Crystal; Symmetry; Case; Method; Remark; Result
Fe8OsAl6Si9; P-1; temperature: 300; Boltzmann equation in r2SCAN; -; "r2SCAN average phonon linewidth-to-frequency ratio at 300 K 0.8 %; relative coherence contribution to the lattice thermal conductivity at 300 K (BTE, r2SCAN) 8.04 %"
W2TeSe3; P-6m2; -; r2SCAN with independent particles and HSE06's gap, where absorption reaches 1 per μm; by direct transitions alone, 0.41 eV above the indirect gap; photon energy at which the absorption coefficient reaches 1 μm⁻¹ 1.92 eV
(100)-oriented Ga4Al5BiSb6As2 surface; P1, no. 1; -; r2SCAN meta-GGA; -; specific surface energy 0.59 J/m2
Zr; R-3m; spin-orbit: if heavy; r2SCAN meta-GGA; -; "logarithmic average phonon frequency ω_log 11.3 meV; clean-limit λL (r2SCAN, SOC-corrected where applicable) 61 nm; clean-limit coherence length (r2SCAN, with any SOC correction) 22 nm; relative spread of the superconducting gap over the Fermi surface (r2SCAN, with any SOC correction) 20 %; λ × mean-squared phonon energy from r2SCAN (SOC correction included, if any) 204 meV²"
Mg10N; R-3m; -; r2SCAN meta-GGA; -; formation energy from the elements -0.18 eV/atom
BaLu2O4; Pnma, no. 62; -; an independent-particle absorption spectrum (r2SCAN, shifted to HSE06's gap); -; "refractive index n at 589 nm (below the direct band gap) 2.00; calculated energy of the absorption threshold above the fundamental gap 0.67 eV; double refraction for 589 nm light 0.025; refractive index at a wavelength of 589 nm 2.00"
Mg14GeO13; R-3m, no. 166; -; r2SCAN meta-GGA; -; V/N 9.9 Å³/atom
LuZn3Hf3F21; P4212, no. 90; -; PBE0; without LO-TO splitting; ω_max(Γ) 663 cm⁻¹
MgIn2Se2S2; P2/m, no. 10; -; HSE06 hybrid DFT; -; calculated smallest direct band-gap energy Eg,dir 0.12 eV
Cs2RbBi2NbV2O12; C2/c; -; DFT (PBEsol); -; "volumetric mass density 5.44 g/cm³; decomposition energy (negative if stable) 22 meV per atom"
MnTi2O5; C2/c; -; r2SCAN meta-GGA; -; total magnetic moment per atom 0.00 μB/atom
MgZnSeS; P3m1, no. 156; -; HSE06 hybrid DFT; -; V/N 23.0 Å³/atom
NOF3; Pa-3; -; HSE06 hybrid DFT; -; calculated band gap 7.63 eV
FeAu2CrO4; R-3m, no. 166; -; r2SCAN+U; -; bulk modulus 173 GPa
ScBe2C2; P-3m1; -; r2SCAN meta-GGA; -; electron-phonon resistivity at 300 K 11.3 uOhm cm
NbTe2; C2/m; -; r2SCAN meta-GGA; -; total magnetic moment per atom 0.00 μB/atom